Computed values

formula	case	method	remark	segregation energy from a substitutional site in bulk CuAl2 (negative if bound) [eV]
Ni substituting for Al at the (101)[010] symmetric tilt grain boundary in θ-CuAl2	substituting for Al 1.9 Å from the boundary plane, one solute atom per 0.92 nm²	DFT (r2SCAN)	not checked against measurements; a lower structure of the clean boundary exists	-0.35